According to r2SCAN+D3(BJ), a 2D sheet of monoclinic ordered In0.75Ga0.25Te (space group Pm) (3 ML) has a m_e* of 0.17 m_0.
According to DFT (PBEsol), monoclinic ordered NaMgSb0.5P0.5 (space group Cm) has a m_e* of 0.10 m_0.
According to PBE+D3(BJ), a 2D sheet of trigonal Sn2GeSe6 (space group P-31m) (2 ML) has a m_e* of 0.29 m_0.
At the rVV10 level, monoclinic SnPbGe2Se3S (space group Cm) shows a m_e* of 0.33 m_0.
At the r2SCAN meta-GGA level, monoclinic YScTaNbO8 (space group P2) (remark: doubtful) shows a m_e* of 2.74 m_0.
According to PBE+D3(BJ), monoclinic ordered BiSbS1.5TeSe0.5 (space group Cm) has a m_e* of 0.16 m_0.
At the DFT (PBEsol) level, alpha-CsCl shows a m_e* of 0.45 m_0.
According to r2SCAN meta-GGA, WMoTe4 (space group Pmma) (remark: doubtful) has a m_e* of 0.48 m_0.
At the DFT (PBEsol) level, trigonal Al6AsP2Sb3 (space group P31m) (remark: doubtful: the gap is so narrow that the bands may be inverted) shows a m_e* of 0.14 m_0.
According to optB88-vdW, a sheet of Mo2S3Se (space group P21/m) (1 layer) has a m_e* of 0.53 m_0.
According to DFT-LDA, a 2D sheet of monoclinic GaSe (space group C2/m) (layer count 1) has a m_e* of 0.25 m_0.
At the PBE+D3(BJ) level, hexagonal ordered In0.5Ga0.5S (space group P6_3mc) shows a m_e* of 0.16 m_0.
According to r2SCAN meta-GGA, monoclinic SnGe5C6 (space group Cm) has a m_e* of 0.32 m_0.
According to rev-vdW-DF2, a sheet of Hf3SSe5 (space group R3) (2 layers) has a m_e* of 0.35 m_0.
At the RPBE level, tetragonal Sr2CdSi2O7 (space group P-42_1m) shows a m_e* of 0.47 m_0.
At the rev-vdW-DF2 level, a sheet of GeTiO3 (space group R-3) (2 layers) (remark: doubtful) shows a m_e* of 2.42 m_0.
According to DFT (PBE), tetragonal Rb2SnBr5Cl (space group I4mm) has a m_e* of 0.41 m_0.
At the DFT (PBEsol) level, monoclinic KRb5F6 (space group C2/m) shows a m_e* of 0.48 m_0.
According to optB88-vdW, ScGa3O6 (space group R-3) has a m_e* of 0.35 m_0.
At the DFT (PBE) level, ScAlIn2O6 (space group R3) shows a m_e* of 0.31 m_0.
According to r2SCAN+D3(BJ), a 2D sheet of orthorhombic ordered W0.5Mo0.5Se2 (space group Pmma) (layer count 1) has a m_e* of 0.43 m_0.
At the r2SCAN meta-GGA level, Zn6MoWN8 (space group Pm) shows a m_e* of 1.49 m_0.
At the DFT (PBEsol) level, monoclinic Cd6Se3Te2S (space group Cm) shows a m_e* of 0.05 m_0.
At the r2SCAN meta-GGA level, rhombohedral MgGeTi2O6 (space group R3) shows a m_e* of 2.41 m_0.
According to DFT (PBE), InAlO3 (space group R32) has a m_e* of 0.25 m_0.
At the PBE+D3(BJ) level, Ga2TeSe (space group R3m) (remark: doubtful: the gap is so narrow that the bands may be inverted) shows a m_e* of 0.08 m_0.
At the DFT-LDA level, SnGe2SiO8 (space group Pm) shows a m_e* of 0.26 m_0.
At the DFT (PBEsol) level, rhombohedral Na5CuSb2 (space group R-3m) shows a m_e* of 0.47 m_0.
At the RPBE level, half-Heusler LiZnAs shows a m_e* of 0.04 m_0.
At the GLLB-SC level, orthorhombic SnGeSi4 (space group Imm2) shows a m_e* of 0.29 m_0.
At the LDA (VWN) level, hexagonal WS2 (space group P6_3/mmc) shows a m_e* of 0.48 m_0.
At the DFT-LDA level, tetragonal Ca4SiI2Br2 (space group P-42m) (remark: doubtful: the gap is so narrow that the bands may be inverted) shows a m_e* of 0.19 m_0.